formula & case & functional & remark & quadrupole coupling C_Q of ¹⁷O [MHz] & field-gradient asymmetry η \\
\hline
amorphous oxide of In and Zn in the atomic ratio 2:1 & O atom (bonded to 3 In and 1 Zn; 2.80 Å from the defect) at interstitial H (charge -1; as H on metal; nearest metals Zn at 1.7 Å, In at 2.0 Å, Zn at 2.7 Å, In at 2.8 Å and In at 3.2 Å) & DFT-r2SCAN & such values missed their lab check; a learned potential made the glass; usually not the lowest form at this charge & -1.99 & 0.38 \\